{"formula": "V2Ca2O7", "sg": "C2/m, #12", "xc": "r²SCAN shifted to the HSE06 gap", "lowest photon energy with direct absorption coefficient α_dir ≥ 1 μm⁻¹ [eV]": 4.93, "calculated absorption onset energy minus bandgap [eV]": 0.16, "lowest photon energy with direct absorption coefficient α_dir ≥ 10 μm⁻¹ [eV]": 5.00, "α_direct at λ = 589 nm [per μm]": 0.00, "limiting efficiency of a 0.5-micrometre-thick solar cell based on the direct absorption spectrum [%]": 0.0}
{"formula": "Tl3K2RbCl6", "sg": "C2/m, #12", "xc": "r²SCAN+rVV10", "second-order elastic constant C46 [GPa]": -4.5}
{"formula": "AuRb2F5", "sg": "P4/mmm, #123", "xc": "r²SCAN", "shortest Au–F distance [angstrom]": 1.96, "shortest Rb–F distance [angstrom]": 2.89}
{"formula": "K2MoI2Cl4", "sg": "C2/m", "xc": "r²SCAN+U+rVV10 shifted to the HSE06 gap", "calculated absorption onset energy minus bandgap [eV]": 0.39, "lowest photon energy with direct absorption coefficient α_dir ≥ 10 μm⁻¹ [eV]": 2.93, "α_direct at λ = 589 nm [per μm]": 0.75, "limiting efficiency of a 0.5-micrometre-thick solar cell based on the direct absorption spectrum [%]": 14.6}
{"formula": "InNi2La", "sg": "Pmma, #51", "xc": "r²SCAN", "remark": "metallic, and in good metals electrons carry most of the heat", "κ_e (Wiedemann–Franz, 300 K) [W/mK]": 22, "ratio of bulk to shear moduli (K/G)": 2.89, "P-wave velocity V_P [km/s]": 3.87, "shear sound velocity [km/s]": 1.88, "average elastic wave velocity v_m [km/s]": 2.11, "Debye temperature [K]": 234, "minimum lattice thermal conductivity [W/mK]": 0.59}
{"formula": "TaIrCuAl", "sg": "F-43m", "xc": "r²SCAN", "SOC-corrected cohesive energy [eV/atom]": 5.90}
{"formula": "ZnTi2ZrC", "sg": "P4/mmm, #123", "xc": "r²SCAN", "lightness in the CIE L*a*b* color space": 77, "CIELAB a*": -3, "b* coordinate in CIELAB colour space": 1, "C*_ab": 4}
{"formula": "C16H16N2OS", "sg": "P-1, #2", "xc": "r²SCAN+rVV10", "V/N [Å^3/atom]": 9.4}
{"formula": "AgPd6Ba2Ge", "sg": "C2/m, #12", "xc": "r²SCAN", "optical dielectric constant (real part, 633 nm)": 2.8, "ε_2 at 633 nm": 19}
{"formula": "Hf15CaO31", "sg": "P1, #1", "xc": "r²SCAN shifted to the HSE06 gap", "RI (long-wavelength limit)": 2.08, "ε_∞": 4.32, "real part of the complex refractive index at 589 nm": 2.11, "long-wavelength Δn": 0.042, "Δn(589 nm)": 0.046, "Abbe number V_d": 47}
{"formula": "CoCr4V5", "sg": "P4/mmm, #123", "xc": "r²SCAN", "optical dielectric constant (real part, 633 nm)": 17, "ε_2 at 633 nm": 29}
{"formula": "BiFrSe2", "sg": "R-3m, #166", "xc": "r²SCAN+rVV10", "density-of-states mass of conduction electrons [m0]": 0.25, "CB effective density of states at 300 K [per cm³]": 3.2e+18, "energy separation between the two lowest conduction bands [eV]": 1.37, "effective hole mass [m0]": 0.89, "valence band DOS mass [m0]": 4.7, "effective density of states for holes at T = 300 K [per cm³]": 2.6e+20}
{"formula": "RuMnMg2As2", "sg": "Ibam, #72", "xc": "r²SCAN", "V/N [Å^3/atom]": 17.0}
{"formula": "Fr6PoO6", "sg": "R-3, #148", "xc": "r²SCAN+rVV10", "average Fr Bader charge [e]": 0.81, "average Po Bader charge [e]": 2.87, "average O Bader charge [e]": -1.29}
{"formula": "AlZn17Ca", "sg": "R3m, #160", "xc": "r²SCAN", "imaginary part of the dielectric constant due to interband transitions at 0.5 eV": 226, "imaginary part of the dielectric constant due to interband transitions at 0.75 eV": 103, "imaginary part of the dielectric constant due to interband transitions at 1 eV": 60, "imaginary part of the dielectric constant due to interband transitions at 1.25 eV": 45, "imaginary part of the dielectric constant due to interband transitions at 1.5 eV": 37, "imaginary part of the dielectric constant due to interband transitions at 2 eV": 32}
{"formula": "AlMoSbO6", "sg": "P-31c", "case": "121Sb Mössbauer spectrum", "xc": "r²SCAN", "isomer shift at Sb nuclei (InSb standard) [mm/s]": 7.38, "quadrupolar coupling constant at the Sb nucleus [mm/s]": -1.73, "V_zz(Sb) [×10²¹ V/m²]": 3.95}
{"formula": "CuNi3", "sg": "C2/m, #12", "xc": "r²SCAN", "spectral width of the hyperbolic regime [eV]": 0.00, "average interband ε₂ between 800 and 2500 nm": 42}
{"formula": "RuNb3", "sg": "Pm-3n, #223", "xc": "r²SCAN", "remark": "metallic, and in good metals electrons carry most of the heat", "κ_e (Wiedemann–Franz, 300 K) [W/mK]": 27, "ratio of bulk to shear moduli (K/G)": 2.77, "P-wave velocity V_P [km/s]": 5.91, "shear sound velocity [km/s]": 2.92, "average elastic wave velocity v_m [km/s]": 3.27, "Debye temperature [K]": 379, "minimum lattice thermal conductivity [W/mK]": 0.99}
{"formula": "Sc2Mg5In", "sg": "Amm2", "xc": "r²SCAN", "Sc 3d PDOS at E_F (states/eV/Sc atom)": 1.44, "In 5s PDOS at E_F (states/eV/In atom)": 0.011, "In 5p PDOS at E_F (states/eV/In atom)": 0.28}
{"formula": "PuBiRb2Se4", "sg": "P2/m, #10", "xc": "r²SCAN+rVV10", "V/N [Å^3/atom]": 31.7}
{"formula": "TbHS", "sg": "P-6m2", "xc": "HSE06", "remark": "4f levels left out", "calculated bandgap energy [eV]": 2.44}
{"formula": "Mn3O4", "sg": "I41/a, #88", "xc": "r²SCAN+U", "asymptotic Curie temperature [K]": -79, "lab value": "Mn3O4 (tetragonal spinel, I41/amd): Curie-Weiss temperature -230 K (from susceptibility at 80-340 K, magnetic susceptibility)"}
{"formula": "Y2Ir4CuGe3", "sg": "P-4m2", "xc": "r²SCAN", "bare intraband plasma frequency ħω_p [eV]": 3.52, "minimum unscreened plasma energy over polarizations [eV]": 2.46, "energy of the lowest-lying plasmon [eV]": 18.65, "−ε′/ε″ (633 nm)": 0.13, "solar-weighted absorptance of an optically thick sample [%]": 45, "visible light transmittance of a 10 nm film [%]": 25}
{"formula": "Ga4CoSr", "sg": "Pmma, #51", "xc": "r²SCAN", "average interband ε₂ between 800 and 2500 nm": 25}